Simulation summary

Compound, Space group, Theory, Wavelength (dip in reflectance) [nm], Reflectance (dip in reflectance) [%]
BiLa₃O, Pm-3m, r2SCAN+rVV10, 520, 32
La4SiBiSe2, P2/m, r2SCAN+rVV10, 620, 30
ZnTiZr₂C, P4/mmm, DFT-r2SCAN, 420, 47
CaHfSb, P4/nmm, r2SCAN+rVV10, 540, 30